When the Si vacancy on Ni/Si-terminated fluorite NiSi2(110) (ideal bulk termination) is calculated with PBEsol + transition-state theory with r2SCAN vibrations (remark: the same calculation in r2SCAN missed its lab check on pure metals' adatoms; which defect holds an off-stoichiometry is unsure; this ideal face wouldn't be stable in equilibrium), the log10 of the surface mass-transport diffusivity δD in cm³/s at 100 °C (across [-110], stoichiometric crystal) is -39.7, the log10 of the surface mass-transport diffusivity δD in cm³/s at 300 °C (across [-110], stoichiometric crystal) is -28.5 and the log10 of the surface mass-transport diffusivity δD in cm³/s at 400 °C (across [-110], stoichiometric crystal) is -25.4.